formula & symmetry & theory & result & measured \\
\hline
skutterudite Ru4CeSb12 & - & revPBE+D3 & formation enthalpy -0.36 eV per atom & - \\
ZnNa2Ge2S6 & #9 & DFT (r2SCAN) & length of lattice vector a 7.303 angstrom; unit-cell parameter b 12.384 angstrom; lattice constant c 11.545 angstrom; β 100.66 degrees & - \\
HfAu3 intermetallic & #59 & r2SCAN+rVV10 & average volume per atom 17.7 Å³/atom & - \\
spinel CdFe2O4 & Fd-3m & r2SCANh & length of lattice vector a 8.694 angstrom & a = 8.69 Å (cF56) \\